First-principles data

Sr2Sn3O8 in P63mc | r2SCAN (remark: signs depend on the cell's orientation) | electronic term of the EO tensor element r33: 0.78 pm/V | electronic term of the EO tensor element r51: -0.15 pm/V | electronic term of the EO tensor element r13: -0.12 pm/V